We ran r2SCAN+U on AgCu₂SiF₈ (No. 2) and found that its average atomic basin volume of silver from Bader analysis is 19.9 Å³, its average atomic basin volume of copper from Bader analysis is 11.9 Å³, its average atomic basin volume of silicon from Bader analysis is 2.3 Å³ and its average atomic basin volume of fluorine from Bader analysis is 12.8 Å³.
We ran HSE on CsTcF₆ (No. 166) and found that its computed direct band gap is 1.96 eV.
We ran r²SCAN on Ti4Ta2Ga3C3 (C2/c) and found that its Ti 3d electron count per atom (filled states) is 2.8, its DOS-weighted average of E − EF over occupied Ti 3d states is -2.47 eV, its Ta 5d electron count per atom (filled states) is 3.9, its DOS-weighted average of E − EF over occupied Ta 5d states is -3.28 eV, its Ga 4s electron count per atom (filled states) is 1.2 and its DOS-weighted average of E − EF over occupied Ga 4s states is -6.20 eV.
We ran r²SCAN on V₂Co₃Ga (No. 65) and found that its bulk modulus B is 195 GPa.